Computed values

YTeCl in P6₃mc
functional: PW91
hole mass (harmonic mean over directions): 0.841 m_e